When In3GaAl2As6 (P3m1, trigonal) is calculated with DFT-PBEsol, the elastic constant C44 is 27.70 GPa, the Poisson's ratio (Hill average) is 0.282, the Vickers hardness (empirical estimate) is 4.763 GPa, the longitudinal speed of sound in a polycrystal is 4.565 km/s, the transverse speed of sound in a polycrystal is 2.514 km/s and the elastic Debye temperature is 283.6 K.